Calculated properties

low-density non-crystalline InGaZnO4 (mass density 5.24 g/cm³), Zn atom (bonded to 5 O at 1.97 to 2.16 Å), quenched sample no. 2, free of defects by HSE06 on r2SCAN geometries (remark: such values missed their lab check; a learned potential made the glass; the sign means little, as η is near 1) -> ⁶⁷Zn C_Q 19.1 MHz